DFT results

ordered In0.5Al0.5N [P3m1], at 7.5 GPa | DFT (PBEsol) | volume 12.3 A^3/atom
InPd5 [R32] | PBEsol+DMFT | largest paramagnetic-state d-shell local moment at long times 0.040 μB | maximum short-time (τ = 0) d-shell moment 0.688 μB | QP mass enhancement 1.090